amorphous In-Zn mixed oxide with a molar In-to-Zn ratio of 1:1, O atom (of a hydroxyl; neighbours Zn at 2.00 Å (which has 4 O), In at 2.20 Å (5 O), In at 2.22 Å (5 O); H at 1.009 Å; 1.01 Å from the defect) at an O vacancy holding two H (charge +2; as one H on metal and a hydroxyl; the missing O was bonded to 2 In and 2 Zn; nearest metals Zn at 1.9 Å, In at 2.1 Å, Zn at 2.6 Å, In at 3.0 Å and In at 3.6 Å) / HSE06 ΔSCF on r²SCAN geometries (remark: a learned potential made the glass; without the cell's charged background, about 0.2 eV higher per unit of positive charge) / ΔE_B(O 1s) with respect to the pristine-film O average: 1.61 eV
gas-phase dissociative electron attachment e⁻ + Pt(C2Me2)(CO)2 → Pt(CO)2⁻ + MeC≡CMe, C2Me2: 2-butyne / ωB97M-V//ωB97X-D3(BJ) (remark: not checked against measurements) / E_th (thermochemical, 0 K): 0.41 eV
a-In–Ga–Zn–O with cation ratio In:Ga:Zn = 4:1:1, O atom (bonded to 2 Ga and 1 Zn; to 2 Ga and 2 Zn without the defect; 2.63 Å from the defect) at an O vacancy (charge +2; the missing O was bonded to 2 In and 1 Ga; nearest metals In at 2.0 Å, Ga at 2.1 Å, In at 2.7 Å, Zn at 3.1 Å and Ga at 3.1 Å) / r2SCAN meta-GGA (remark: such values missed their lab check; a learned potential made the glass) / ¹⁷O C_Q: -5.04 MHz / asymmetry parameter η of the electric field gradient tensor: 0.59
vanadium nitride in P6̄m2, substitutional Y impurity at the vanadium site / PBEsol on r²SCAN geometries (remark: not checked against measurements; a structure wasn't relaxed in its final electronic state) / heat of solution of yttrium (references: bulk Y and bulk V): 3.87 eV
(011̄2) GaF₃ at the fivefold site, ligand transfer F* + HI → I* + HF, which hands I to a top Ga atom (originally bonded to 5 F), 2.01 nm² cell / rev-vdW-DF2//r²SCAN+rVV10 (remark: not checked against measurements; the product has a lower form) / ΔE (separated reactants → separated products): 0.48 eV / product desorption energy: 0.65 eV
the reaction CH3NCH2* → CH3NCH* + H* on Co/Si-terminated CoSi2(110) / rev-vdW-DF2 / C-H bond length in the transition state (breaking bond): 1.52 angstrom / imaginary frequency of the transition state (magnitude, rigid slab): 710 cm⁻¹ / q_Bader(ads) at the TS: -1.21 e / zero-point energy contribution to the forward activation barrier: -0.16 eV
a-In–Ga–Zn–O with cation ratio In:Ga:Zn = 2:3:1, O atom (bonded to 2 In and 2 Ga; 3.97 Å from the defect) at interstitial H (charge -1; as H on metal; nearest metals Zn at 1.7 Å, Zn at 2.0 Å, In at 2.4 Å, In at 2.8 Å and Ga at 3.6 Å) / LAK on r²SCAN geometries (remark: such values missed their lab check; a learned potential made the glass; usually not the lowest form at this charge; includes a lasting rearrangement of the glass) / ¹⁷O C_Q: 3.84 MHz
amorphous In-Zn mixed oxide with a molar In-to-Zn ratio of 2:1, In atom (bonded to 6 O at 2.17 to 2.29 Å), defect-free, quenched sample 3 / r²SCAN with semicore states (remark: such values missed their lab check, which had only other elements; a learned potential made the glass) / nuclear quadrupole interaction constant C_Q(¹¹⁵In): 157 MHz
Mo(CO)₆(ads) → Mo(CO)₅(ads) + CO(ads) on Si-terminated MoSi₂(112) (tetragonal phase) precovered with 4.8×10¹⁴ H atoms/cm², 1.65 nm² cell / optB88-vdW//rev-vdW-DF2 (remark: the same calculation in rev-vdW-DF2 missed its lab check on clean surfaces' barriers; it binds differently on the clean surface) / ΔE_a,app (covered − clean), with gas-phase reference states: 0.04 eV
gallium nitride, substitutional Mn impurity at the Ga site neighboring a substitutional Cd impurity at the Ga site, charge -1, spin 2, about Cs symmetry, nucleus: N with 1 Mn at 1.87 Å, 2 Ga at 1.90 Å and 1 Cd at 2.22 Å, 1.87 Å from the atom with the most spin / DD-PBE0 on HSE06 geometries (remark: the sign means little, as η is near 1) / e²Qq/h (¹⁴N): 1.21 MHz
A-lanthanum oxide, substitutional Sn impurity at the La site, charge 0, spin 1/2, about C3v symmetry, nucleus: O with 5 La at 2.42 to 2.83 Å, 3.21 Å from the atom with the most spin, mean of 3 alike / r²SCAN on HSE06 geometries (remark: this charge is never the stable one) / ¹⁷O quadrupole coupling constant: 0.89 MHz / net unpaired spin inside the atomic Voronoi polyhedron: 0.037 electrons
Mg cluster with 5 atoms on Mo(110), lowest form found, unreacted with the surface / r²SCAN+rVV10 (remark: this method missed its lab check) / E_b/n relative to isolated adatoms (positive = attractive): 0.11 eV / energy per atom relative to the bulk metal: -0.61 eV / average binding energy per atom of the supported cluster, free-atom reference (positive = bound): 2.43 eV / dissociation energy into adsorbed 3-atom and 2-atom clusters: 0.27 eV
silver in Fm3̄m, K impurity / r2SCAN meta-GGA (remark: this method missed its lab check on differences between solutes) / activation energy for vacancy-mediated diffusion at equilibrium, referenced to the most stable site: 1.05 eV
initially bare 4H-SiC(11-20), after adsorbing 29.8 F per nm², reaction F(g) → F(surface), 1.07 nm² cell / rev-vdW-DF2//r²SCAN+rVV10 (remark: r2SCAN+rVV10 missed its lab check on metals; a rebuilt layer, which a real surface needn't reach) / average reaction energy from zero to this coverage: -4.98 eV
a-In–Ga–Zn–O with cation ratio In:Ga:Zn = 1:3:2, O atom (bonded to 2 Ga and 1 Zn; to 2 Ga and 2 Zn without the defect; 2.27 Å from the defect) at an O vacancy holding two H (charge +2; as one H on metal and a hydroxyl; the missing O was bonded to 2 Ga and 2 Zn; nearest metals Zn at 1.5 Å, Ga at 1.9 Å, Zn at 2.2 Å, Ga at 2.3 Å and Ga at 3.3 Å) / r2SCAN meta-GGA (remark: such values missed their lab check; a learned potential made the glass; the sign means little, as η is near 1) / ¹⁷O C_Q: 5.02 MHz / asymmetry parameter η of the electric field gradient tensor: 0.95
iridium monosilicide in Pnma, Fe diffusion by exchange with a vacancy, on Ir's site, paired with a vacancy of Ir, axes b < a < c / r2SCAN meta-GGA (remark: this method missed its lab check; an upper bound) / activation energy of diffusion at a fixed vacancy concentration: 2.95 eV
β-Ga2O3 in C2/m, Be on Ga's site next to Fe on Ga's site, charge 0, at a 6-fold site of Ga and a 4-fold site of Ga, C1 symmetry / RPBE at r²SCAN's lattice / ⟨d(Be–O)⟩ over 3 O neighbors of the defect Be: 1.618 angstrom
wurtzite AlN in P63mc, Y on Al's site next to interstitial N, charge +2, spin 1/2, about C1 symmetry, nucleus: Al with 4 N at 1.82 to 1.96 Å, 2.79 Å from the atom with the most spin / HSE06 hybrid DFT (remark: the isotropic part lacks core polarization) / a_iso(²⁷Al): 26.4 MHz / ²⁷Al anisotropic hyperfine constant b (A∥ = a + 2b): 7.52 MHz
clean InN(0001̄)-(2×2) surface with In adatoms, reaction GeH4(g) → GeH3* + H* (dissociative adsorption; GeH3 goes to the In adatom and H to the N rest atom) at an adatom and the nearest rest atom (bare In and bare N), 1.30 nm² cell / r²SCAN+rVV10 / ZPE(adsorbed state before reaction) − ZPE(separated reactants): 0.01 eV / ZPE(product) − ZPE(separated reactants): 0.13 eV
Al(CH₃)₃ on the Al/Sc-terminated (111) surface of Al₃Sc at an initial CH₃ coverage of 8.6 nm⁻², 1.16 nm² cell / optB88-vdW//rev-vdW-DF2 (remark: the same calculation in rev-vdW-DF2 missed its lab check on clean surfaces; it binds differently on the clean surface) / adsorption energy penalty vs. the clean surface (positive = weaker binding): 0.33 eV
AlH3(N(CH3)3) adsorbed on Al/Rh-terminated RhAl(110) precovered with 15.8 Rh per nm², 1.01 nm² cell / rev-vdW-DF2 (remark: an adsorbed state may be short-lived; it may split as it lands) / shortest Al-Rh distance (adsorbate Al, surface Rh): 2.38 angstrom / shortest H-Rh distance (adsorbate H, surface Rh): 1.65 angstrom / d_Al–N of the adsorbed species: 2.01 angstrom / d_C–N of the adsorbed species: 1.49 angstrom / length of the longest Al-H bond within the adsorbed species: 1.90 angstrom
a-In–Ga–Zn–O with cation ratio In:Ga:Zn = 5:1:6, Zn atom (bonded to 5 O; 3.92 Å from the defect) at interstitial H (charge +1; as a hydroxyl; nearest metals Zn at 2.4 Å, Zn at 2.4 Å, In at 2.6 Å, Ga at 2.7 Å and In at 2.9 Å) / HSE06 on r²SCAN geometries (remark: such values missed their lab check; a learned potential made the glass) / ⁶⁷Zn quadrupole coupling constant (C_Q): -24.6 MHz
WCl₆* → WCl₅* + Cl* on W-precovered, Si-terminated tetragonal WSi₂(112) (18.5 W/nm²), 1.24 nm² cell / harmonic transition-state theory on RPBE//rev-vdW-DF2 (remark: an adsorbed state may be short-lived; it may split as it lands; the layer is metastable; only an estimate, as no saddle converged) / log₁₀ of the forward rate constant k_f (s⁻¹) at 200 °C: 11.5 / log₁₀ of the forward rate constant k_f (s⁻¹) at 300 °C: 11.6 / log₁₀ of the forward rate constant k_f (s⁻¹) at 400 °C: 11.7 / 300 °C reverse rate constant per site at unit coverages, log10(k/s⁻¹): -24.3
O₃ on α-cristobalite SiO₂ (101) with 4.9 NH₂ per square nanometre, coverage 0.61 per nm², reacted: split into NOH2 (with NH2 from the surface, unbound) and O2 (on Si), 1 O-O bond opened / rev-vdW-DF2//r²SCAN+rVV10 (remark: not checked against measurements; the surface is metastable, as it has a lower form; other products may be lower) / reactive adsorption energy E_ads vs. gas-phase adsorbate (more negative = stronger binding): -1.19 eV
a bilayer of GaSe-type GaInS2 (S-Ga-In-S from the bottom) with its upper layer shifted 5/6 of the cell's long diagonal from AbbA AbbA stacking, sites lettered from the bottom, anions in capitals, AbbA BccB is at 1/3 / r²SCAN+rVV10 (remark: not checked against measurements) / total energy relative to the AbbA BccB-stacked bilayer: 47.15 meV per unit cell / interlayer distance between facing atomic planes: 3.489 angstrom / potential step (top vacuum minus bottom vacuum): -771.5 mV
silicon-rich amorphous SiN:H containing 13 at.% hydrogen (modeled as Si₅₂N₅₆H₁₆), reaction Si-Si + NH3 → Si-NH2 + H-Si of one molecule with one Si-Si bond, at one 2.36 Å bond picked as typical, with the attacked Si bonded to 1 H, 2 N and 1 Si, and the leaving Si to 3 N and 1 Si at angles of 104°, 107° and 116° to the bond / PBE0-D3(BJ) on r²SCAN+rVV10 geometries (remark: the glass is a bond-switching model) / computed HOMO–LUMO gap at Γ of the initial molecule-free cell: 4.08 eV / computed Γ-point band gap of the supercell in the pre-reaction complex: 4.02 eV / computed gamma-point energy gap of the simulation cell at the TS geometry: 3.51 eV / computed band gap E_g of the simulation cell (Γ point, product): 4.06 eV
HCOOH* decomposition to HCOO* + H* over Ir(111) in the presence of coadsorbed ethylcyclopentadienyl (EtCp) at 1.9 nm⁻², 1.61 nm² cell / optB88-vdW//rev-vdW-DF2 (remark: the same calculation in rev-vdW-DF2 missed its lab check on clean surfaces' barriers; any barrier to entering the layer is left out) / TS energy vs. gas-phase reactant: -0.48 eV
amorphous InGaZnO4 with 6.9 OH per nm², F atom (in a molecule with no bond to the surface; bonded to Xe; accepting an H bond from O; one of 2 alike) of intact adsorbed XeF2, coverage 0.86 per nm² / HSE06 ΔSCF on r²SCAN+rVV10 geometries (remark: not checked against measurements; one small patch, and a learned potential made the glass; the surface is metastable, as it has a lower form; at best metastable, as a reacted form is lower; less sure, as electrons probably drifted into a level that the hole pulls down; a charge-transfer final state, so the main line may lie higher) / chemical shift ΔE_b of the fluorine 1s binding energy relative to fluorine bonded to xenon in XeF₂ vapour: -1.19 eV
amorphous In-Ga mixed oxide with a molar In-to-Ga ratio of 3:1, In atom (bonded to 5 O and 1 H; to 6 O without the defect; 2.28 Å from the defect) at interstitial H (charge -1; as H on metal; nearest metals Ga at 1.6 Å, In at 2.3 Å, In at 3.0 Å, Ga at 3.4 Å and In at 3.5 Å) / r2SCAN meta-GGA (remark: not checked against measurements; a learned potential made the glass; usually not the lowest form at this charge; includes a lasting rearrangement of the glass; without the cell's charged background, about 0.2 eV higher per unit of positive charge; with the core hole its sign may differ) / In 1s binding energy shift in the initial-state approximation, relative to the In mean in the pristine film: 0.17 eV / defect-induced initial-state shift in the In 1s binding energy of the same atom: 0.02 eV
uncovered (111) face of aluminum, Si atom (bonded to 3 Cl and Si) of intact adsorbed Si2Cl6, coverage 0.91 per nm² / RPBE ΔSCF on r²SCAN+rVV10 geometries (remark: its lab check passed, but had no case like this; partly dissociated, with a bond stretched by over 18%; at best metastable, as a reacted form is lower) / Si 2p3/2 binding energy (referenced to the Fermi level, calibrated to one measured line): 102.24 eV
step SiH₃CH₃* → CH₃* + SiH₃* on the (111) surface of NiSi, Ni/Si-terminated, precovered with 0.6 iPr-dad per nm², 1.54 nm² cell, iPr-dad: 1,4-diisopropyl-1,4-diazabutadiene / harmonic transition-state theory on r²SCAN+rVV10//rev-vdW-DF2 (remark: the same calculation in rev-vdW-DF2 missed its lab check on clean surfaces' barriers; a lower path, on which other bonds change too, may exist) / 300 °C reverse rate constant per site at unit coverages, log10(k/s⁻¹): -15.1 / log10 of the probability of reaction per impinging gas molecule at 300 °C, provided the layer does not block it: -14.9
Cu₂Al₃ in P3̄m1, isolated [101̄0] wire in vacuum, 0.74 nm in diameter,, 21 atoms per repeat, as Al13Cu8 / RPBE on rescaled r²SCAN geometries (remark: not checked against measurements; partly reconstructed from the ideal cut) / per-atom excess energy E_exc vs. bulk (0 K, extra atoms vs. Al metal): 0.522 eV atom⁻¹ / excess energy per unit nominal surface area at 0 K with metallic aluminum as the reference for surplus atoms: 1.02 J/m2